Sr<sub>2</sub>GdO<sub>4</sub> (strontium gadolinium oxide) (Pbam, orthorhombic), (010) face, slab thickness = 5.0 Å; HSE06; ionization potential: 4.35 eV
LaRh<sub>2</sub>PtB (lanthanum rhodium platinum boride) (P4/mmm, tetragonal); r2SCAN; a-axis length: 4.319 angstrom; c lattice constant: 4.254 angstrom
Nb-Au compound Nb<sub>4</sub>Au (C2/m, monoclinic); LDA; DOS within ~0.2 eV of E<sub>F</sub>: 0.923 states/eV per atom
SrAuCuSi<sub>2</sub> (strontium gold copper silicide) (I-4m2, tetragonal), zinc incorporated on the copper sublattice (Zn<sub>Cu</sub>), 1 out of 5; HSE06 (remark: doubtful: it includes the strain energy of another functional's geometry); energy of substitution: -0.09 eV
Ta-Nb-W-Mo compound TaNbW<sub>4</sub>Mo<sub>10</sub> (P4/mmm, tetragonal); PBEsol; bulk elastic modulus: 284 GPa
CuGaTe<sub>2</sub> (copper gallium telluride), thin (110)-oriented layer, t ≈ 8 Å, outermost Te atoms replaced with S; LDA; electron affinity: 4.17 eV
Ag<sub>2</sub>SnAsSe<sub>4</sub> (P1, triclinic), neutral interstitial selenium (Se<sub>i</sub>), supercell of 32 atoms; PBEsol; DOS within ~0.4 eV of E<sub>F</sub>: 0.331 states/eV per atom
HgZnO<sub>2</sub> (mercury zinc oxide) (I-42d, tetragonal), (110) face, slab thickness = 3.5 Å; PET-OMAD-S (machine-learned potential); surface energy σ: 0.47 J/m^2
Co-Pd compound Co<sub>6</sub>Pd (R-3m, rhombohedral); AM05; DOS within ~0.4 eV of E<sub>F</sub>: 1.132 states/eV per atom; spin polarization near the Fermi level: -67.07 %; maximum site-projected spin moment: 1.744 μ_B
CuAl2Se3I (Cm), (010) surface, 9.7 Å film; mBEEF; electron affinity: 4.18 eV
Hf<sub>2</sub>SnGeO<sub>8</sub> (P2/m, monoclinic), neutral oxygen vacancy (V<sub>O</sub>) (next to 1 Ge and 2 Hf), 24-atom supercell, elemental reference states; rev-vdW-DF2 (remark: doubtful: it includes the strain energy of another functional's geometry); energy of formation: 5.13 eV
Ru-Au-Ga compound Ru<sub>5</sub>AuGa<sub>6</sub> (Immm, orthorhombic); PBEsol; atomic volume: 13.7 Å³/atom
NbS<sub>2</sub>F<sub>2</sub> (P-1, triclinic); LDA; theoretical E<sub>gap</sub>: 1.65 eV
TiS2 (I4/m), neutral Ti vacancy, 36-atom cell, S-rich; r2SCAN; energy of formation: 2.04 eV
CaLaCo<sub>4</sub>Ge<sub>4</sub> (calcium lanthanum cobalt germanide) (P4/mmm, tetragonal), (101) face, slab thickness = 14.8 Å; LDA; DOS within ~0.2 eV of E<sub>F</sub>: 0.652 states/eV per atom
rock-salt ScSe (Fm-3m), B substituting for Se, 1 in 16; r2SCAN+SOC (remark: doubtful); energy of substitution: 1.31 eV
CaAl2Se4 (I422); PBEsol; bulk elastic modulus: 38 GPa
Zr-Ag-In compound Zr<sub>2</sub>AgIn (I4/mmm, tetragonal), neutral silver vacancy (V<sub>Ag</sub>), 32-atom supercell, elemental reference states; HSE06 (remark: doubtful: it includes the strain energy of another functional's geometry); energy of formation: 1.88 eV
Ni-Cu-Ga compound Ni<sub>3</sub>Cu<sub>2</sub>Ga (Cmmm, orthorhombic), (100) face, slab thickness = 11.0 Å; HSE06; DOS within ~0.2 eV of E<sub>F</sub>: 0.291 states/eV per atom
Sb3AsS6 (P21/m); SevenNet-l3i5+D3(BJ) (machine-learned potential) (remark: without LO-TO splitting); maximum zone-center phonon frequency (no LO-TO splitting): 335 1/cm
Cd<sub>4</sub>S<sub>3</sub>Te (R3m, rhombohedral), chlorine incorporated on the sulfur sublattice (Cl<sub>S</sub>) (site 2 of 3), 1 out of 12; HSE06; theoretical widest gap in the density of states around E<sub>F</sub>: 0.565 eV; theoretical energy of the lowest unoccupied state relative to the highest occupied state: 0.000 eV
Au-Ag-Sn compound Au<sub>6</sub>Ag<sub>5</sub>Sn (C2/m, monoclinic); PBEsol; atomic volume: 17.3 Å³/atom
A15 V<sub>3</sub>Pd (Pm-3n, cubic), arsenic incorporated on the palladium sublattice (As<sub>Pd</sub>), 1 out of 8; HSE06; DOS within ~0.4 eV of E<sub>F</sub>: 0.681 states/eV per atom
ZrMoO5 (C2/c), N substituting for O (site 2 of 3), 10% N; PBEsol; total spin moment per cell: 1 μ_B; maximum site-projected spin moment: 0.351 μ_B
Mg-Pd-Ag compound MgPd<sub>5</sub>Ag<sub>4</sub> (P4/mmm, tetragonal), (101) face, slab thickness = 9.3 Å; HISS; theoretical E<sub>gap</sub>: 0.00 eV
Li2AgAsSeS3 (Cm); WC (remark: doubtful: it includes the strain energy of another functional's geometry); ΔE<sub>f</sub>: -0.55 eV/atom
CdSnBi2 (I-42d), (110) surface, 4.7 Å film; HSE06; theoretical E<sub>g</sub> (direct): 0.961 eV
Co-Pt compound Co<sub>8</sub>Pt (I4/mmm, tetragonal), neutral cobalt vacancy (V<sub>Co</sub>) (next to 10 Co and 2 Pt), supercell of 27 atoms; r2SCAN; DOS within ~0.4 eV of E<sub>F</sub>: 0.789 states/eV per atom; spin polarization near the Fermi level: -63.86 %; total spin moment per cell: 45.07 μ_B; maximum site-projected spin moment: 2.070 μ_B
SnPb2Mg2Se2Te3 (Imm2); HSE06; crystallographic density D<sub>x</sub>: 6.476 g/cc; average nearest-neighbor distance: 2.914 angstrom; a-axis length: 4.220 angstrom; unit-cell parameter b: 6.289 angstrom; c lattice constant: 21.69 angstrom; average bond length from Pb to its 6 closest atoms: 3.184 angstrom
MgCd<sub>2</sub>HgTe<sub>4</sub> (magnesium cadmium mercury telluride) (P3m1, trigonal); PBEsol; atomic volume: 34.1 Å³/atom
TiVW<sub>4</sub>N<sub>6</sub> (titanium vanadium tungsten nitride) (Pm, monoclinic), sulfur incorporated on the nitrogen sublattice (S<sub>N</sub>) (site 4 of 6), 1 out of 12; LDA (remark: doubtful: it includes the strain energy of another functional's geometry); energy of substitution: 3.22 eV
YWO4 (Cmmm); PBEsol; lowest zone-center optical phonon frequency (negative if imaginary): 31.66 1/cm